DFT results

C interstitial near the amorphous HfO2/amorphous InGaZn4O7 interface, 6.0 Å into the amorphous InGaZn4O7 from interface 2, bonded to 3 O at charge +4 by HISS (remark: one site in one model; shallow levels aren't counted; includes a wider rearrangement of the stack) -> thermodynamically stable charge state for all Fermi levels in the gap of amorphous InGaZn4O7 4 e
bare β-Si3N4(0001), C atom (in C4F5; bonded to 2 F and 2 C) of reacted octafluorocyclobutane (split into C4F5 (on N and Si) and 3 × F (on Si)), coverage 0.67 per nm² by HSE06 ΔSCF on r²SCAN+rVV10 geometries (remark: its lab check passed, but had no case like this; the surface is metastable, as it has a lower form; other products may be lower; less sure, as electrons probably drifted into a level that the hole pulls down) -> binding energy Eb of the carbon 1s level with respect to the vacuum level of the surface without adsorbates (calibrated to one measured line) 295.87 eV
glassy HfOF2, reaction HfH* + 3 F* → Hf vacancy + HfHF3(g) at a top Hf atom (originally bonded to 6 F), periodic surface cell, 1.39 nm² in area by HSE06-D3(BJ)//r²SCAN+rVV10 (remark: not checked against measurements; one site of one small amorphous model) -> energy cost of releasing the etch product from the surface into the gas phase 2.52 eV
h-BN (space group P63/mmc), Be on B's site next to Be on B's site, at the measured lattice, charge -1, spin 1/2, about C2 symmetry, nucleus: B with 3 N at 1.41 to 1.47 Å, 3.86 Å from the atom with the most spin, mean of 2 alike by r²SCAN on HSE06 geometries (remark: in a test radical the isotropic part was over 25% off the all-electron value) -> isotropic hyperfine parameter a for ¹¹B 2.52 MHz, ¹¹B anisotropic hyperfine constant b (A∥ = a + 2b) 1.24 MHz
monoclinic HfO2 (P21/c) alloyed with Sr and W at 3.12% and 3.12% of the metal sites, respectively, zero pressure, one Hf30SrWO64 SQS by LDA -> ⟨ε^S⟩, static relative permittivity 18.2, lowest principal static dielectric constant at constant strain 14.7, intermediate principal component of the static permittivity tensor (clamped) 19.0, maximum principal static dielectric constant, strain-clamped 20.9
Sn(NMe2)4 adsorbed on hydroxylated β-Ga2O3(010), with 5.8 terminal OH and 5.8 bridging OH per nm², coverage 0.73 × 10¹⁴ cm⁻², molecular state by r²SCAN+rVV10 (remark: not checked against measurements) -> E_ads (negative for stable adsorption) -1.63 eV
adsorbed O2 on Ge(111):Cl with every surface Ge site bearing one Cl, coverage 0.80 × 10¹⁴ cm⁻², molecular state by r²SCAN+rVV10 -> surface preparation energy (distortion to the adsorption geometry) 0.00 eV, ΔE_def of the adsorbate 0.00 eV, interaction energy between the distorted adsorbate and distorted surface -0.09 eV, ΔEc,nl on adsorption (nonlocal dispersion term) -0.06 eV, ΔZPVE upon adsorption 0.01 eV, harmonic wavenumber of the highest-frequency adsorbate mode 1623 1/cm
gas-phase abstraction Ti(N(CH3)2)2Cl2 + CH3 → Ti(N(CH3)2)2Cl + CH3Cl by ωB97X-D3(BJ) -> ΔS‡ (298 K, 1 bar, doublet path, vs. separated reactants) -139.1 J/(mol K), zero-point energy of the doublet transition state relative to the separated reactants 10.7 kJ/mol